DFT results

Formula & Space group & Method & Shear modulus [GPa] & Young's modulus [GPa] & Poisson ratio & Density [g/cm³] & Hydrostatic bulk modulus [GPa] & Universal anisotropy index \\
\hline
Y$_{2}$Pt$_{4}$AlSi$_{3}$ & P$\bar{4}$m2 & r2SCAN meta-GGA & 40.8 & 113 & 0.38 & 10.2 & 159 & 3.0 \\